According to r2SCAN with HSE06 band edges, Cl_O in bixbyite indium oxide has a donor ionization energy (+/0) of 0.03 eV.

At the r2SCAN with HSE06 band edges level, W_Si in 4H-silicon carbide (2a site (0, 0, 0), most favorable growth conditions for the defect) shows an E_form (E_F at midgap) of 4.12 eV.